{"compound": "Al4La", "space_group": "I4/mmm", "system": "on the lattice of Mg4La", "method": "vdW-DF-C09", "calculated E_gap [eV]": 0.00}
{"compound": "IrRhSn4", "space_group": "P4/mmm", "method": "MS-B86bl", "calculated E_gap [eV]": 0.00}
{"compound": "orthorhombic MnPd5", "space_group": "Cmmm", "method": "PBEsol", "polycrystalline P-wave velocity [km s⁻¹]": 4.947, "speed of sound (shear waves, polycrystal) [km s⁻¹]": 2.429, "elastic-constant Debye temperature T_D [K]": 333.9}
{"compound": "tetragonal SrZn2GaSi", "space_group": "I4mm", "system": "+2.4% axial strain in the [100] direction", "method": "r2SCAN", "lowest zone-centre optic mode frequency (negative when imaginary) [cm-1]": 73.64}
{"compound": "tetragonal Ni2AuIn", "space_group": "P4/mmm", "method": "PBEsol", "product of resistivity and electron mean free path in the ab plane [10⁻¹⁶ Ω m²]": 24.95, "c-axis resistivity–mean free path product [10⁻¹⁶ Ω m²]": 16.52, "Poisson's ratio from the Hill-averaged bulk and shear moduli": 0.324, "polycrystalline P-wave velocity [km s⁻¹]": 4.559, "speed of sound (shear waves, polycrystal) [km s⁻¹]": 2.328, "elastic-constant Debye temperature T_D [K]": 321.1}
{"compound": "L12 CrNi3", "system": "-2% axial strain in the [001] direction", "method": "PBEsol+DMFT", "largest long-lived d-shell local moment in the paramagnetic state [Bohr magnetons]": 2.679, "largest instantaneous d-shell magnetic moment [Bohr magnetons]": 3.182}
{"compound": "Mg3HgSe4", "space_group": "Pm-3m", "method": "HSE06", "density of states within about 0.4 eV of the Fermi energy [states/eV per atom]": 0.084, "G_VRH [GPa]": 36.88, "Young's modulus E in the Hill approximation [GPa]": 93.63, "highest phonon frequency at q = 0 for the cell used in the calculation [cm-1]": 187.6, "E_mix (ref. MgSe and HgSe, both Fm-3m) [meV/atom]": 30.15, "Poisson's ratio from the Hill-averaged bulk and shear moduli": 0.270}
{"compound": "cubic Pt3Rh", "space_group": "Pm-3m", "method": "WC", "density of states within about 0.2 eV of the Fermi energy [states/eV per atom]": 1.836, "average Fermi velocity [10⁵ m/s]": 3.126}